orthorhombic Mg₃HgO₄ (space group Cmmm), Mg_Hg center, host decomposition products as atomic reservoirs / r2SCAN with HSE06 band edges (remark: Its formation energy is below zero at every Fermi level, so either the crystal takes up this defect in bulk, or a competing phase that would limit it isn't listed) / formation energy at the VBM for charge state 0 -0.90 eV